First-principles data

InAlP2 in P-4m2, Ru on Al's site by r2SCAN with HSE06 band edges (remark: a charge may not be stable) → lowest stable charge state q -2 e
GaAl3P4 in P-43m, H on P's site, an ordered alloy by DD-RSH-CAM (remark: a charge may not be stable) → lowest stable charge state q -2 e